- thermal ALD of WSi2 on Si-terminated tetragonal WSi2(112) from WCl5, then SiH4, doses: 10 Pa for 2 s then 100 Pa for 10 s, with 5 s purges: a mean-field microkinetic model on r2SCAN+rVV10//rev-vdW-DF2 (worse than guessing on published processes) (remark: this model missed its lab check; some by-products' volatility is assumed; saturation is unsure, as dense layers rebuild the surface; no growth of WSi2, with solid WCl2 favoured; that may be false, as this functional puts deposition too far uphill) net Si GPC at 200 °C 0.00 atoms/nm², net W GPC at 200 °C 0.00 atoms/nm²
- TaSi$_{2}$-on-TaSi$_{2}$(10$\bar{1}$2) thermal ALD (Si-terminated starting surface, Ta(CH$_{3}$)$_{3}$Cl$_{2}$ pulse, then SiHCl$_{3}$ pulse, then H$_{2}$ pulse), doses: 10 Pa for 2 s then 100 Pa for 10 s then 100 Pa for 10 s, with 5 s purges: a mean-field microkinetic model on rev-vdW-DF2 (worse than guessing on published processes) (remark: this model missed its lab check; the model has no sink for the precursor's carbon, so any that stays limits growth; some by-products' volatility is assumed; saturation is unsure, as dense layers rebuild the surface; no growth of TaSi2; that may be false, as this functional puts deposition too far uphill) net Si GPC at 200 °C 0.00 atoms/nm², net Ta GPC at 200 °C 0.00 atoms/nm², net Si GPC at 300 °C 0.00 atoms/nm², net Ta GPC at 300 °C 0.0092 atoms/nm²
- thermal ALD of TiSi2 on Si-terminated C54-TiSi2(111) from TiCpCl3, then SiCl4, then H2, doses: 10 Pa for 2 s then 100 Pa for 10 s then 100 Pa for 10 s, with 5 s purges: a mean-field microkinetic model on r2SCAN+rVV10//rev-vdW-DF2 (worse than guessing on published processes) (remark: this model missed its lab check; the model has no sink for the precursor's carbon, so any that stays limits growth; saturation is unsure, as dense layers rebuild the surface; no growth of TiSi2, with solid SiC favoured; that may be false, as this functional puts deposition too far uphill; not yet steady) net Si GPC at 400 °C 0.0078 atoms/nm², net Ti GPC at 400 °C 0.00 atoms/nm²